Computed values

When TaMoTe₄ [P6̄m2] is calculated with PBE (remark: doubtful: the average over energy may be far from the value at the Fermi level itself, and can even change the other way), the density of states within about 0.4 eV of the Fermi energy is 0.423 states/eV per atom. When FeCoMn₂(110) surface [F4̄3m] (4.0 Å thick film) is calculated with LDA (VWN) (remark: doubtful), the density of states within about 0.2 eV of the Fermi energy is 1.017 states/eV per atom and the spin polarization around the Fermi energy is -8.03 %. When InGa₂AlP₄ [Amm2] is calculated with r2SCAN, the unit cell dimension a is 3.934 Å, the lattice constant b is 7.876 Å, the c-axis lattice parameter is 22.32 Å, the ρ is 3.892 g/cm³, the average distance from each atom to its closest neighbor is 2.386 Å and the mean interatomic distance between gallium and its 4 nearest neighbouring atoms is 2.380 Å. When Al2PAs [P-4m2] is calculated with PBEsol, the unit cell dimension a is 3.941 Å and the c-axis lattice parameter is 5.576 Å. We ran PBEsol on WMoTe4 [C2/m] and found that its calculated direct gap Eg,dir is 0.939 eV. When a sheet of InGaSe2 [R3m] (3 layers) is calculated with MS2 (remark: doubtful), the electron affinity is 4.81 eV. When a neutral Mg interstitial in Mg2Hg2ZnTe5 [Cm] (30-atom cell, from the pure elements) is calculated with PBE (remark: doubtful: it includes the strain energy of another functional's geometry), the defect formation enthalpy ΔHf is 0.34 eV. We ran r2SCAN on Mg₂CdZn₃O₆ [R3] and found that its V/N is 12.4 Å3/atom. We ran PW91 on CaY2Te2Se2 [P2/m] (remark: doubtful: it includes the strain energy of another functional's geometry) and found that its ΔE_mix vs. P2/m CaY₂Te₄ and P2/m CaY₂Se₄ is 5.223 meV/atom. We ran PBEsol on a Mg-on-Ag substitution (site 3 of 8) in Ag₁₂Sn₃Sb [Pmm2] (8.33% Mg doping) and found that its density of states within about 0.4 eV of the Fermi energy is 0.256 states/eV per atom. When HgMgS₂(110) surface [P4/mmm] (8.0 Å thick film) is calculated with PBEsol (remark: doubtful), the density of states within about 0.2 eV of the Fermi energy is 0.114 states/eV per atom. When R8 Ge(112̄0) surface (hydrogen-terminated film, 7.5 Å thick) is calculated with PBEsol, the ionization potential (IP) is 4.62 eV. We ran LDA on P substituting for Se (site 1 of 3) in a sheet of PdTa2S3Se3 (1 in 9) and found that its density of states within about 0.4 eV of the Fermi energy is 0.208 states/eV per atom. When neutral Sn on the S site (next to 2 Hf and 1 Sn) in a sheet of Hf₂SnS₆ (27 atoms/cell) is calculated with WC (remark: doubtful: the k-points may have missed a band edge, or a crossing of bands), the electron affinity is 5.42 eV. We ran PBEsol on the (010) surface of GeSiO4 [Cmmm] (9.2 Å film) and found that its ionization potential (IP) is 7.56 eV. Experimentally, ScNi2Si2 (I4/mmm) has a = 3.806, c = 9.579 Å (tetragonal). When ScNi₂Si₂ [I4/mmm] is calculated with PBE, the unit cell dimension a is 3.822 Å and the c-axis lattice parameter is 9.588 Å.